DFT results

Q: What does LAK on r2SCAN geometries give for a Ga atom (bonded to 4 O; 3.05 Å from the defect) at interstitial H (charge +1; as a hydroxyl; nearest metals In at 2.4 Å, In at 2.6 Å, Ga at 2.9 Å, In at 3.0 Å and Ga at 3.1 Å) in amorphous InGaZnO4 (remark: such values missed their lab check; a learned potential made the glass)?
A: The NQCC C_Q for Ga-71 is -23.0 MHz.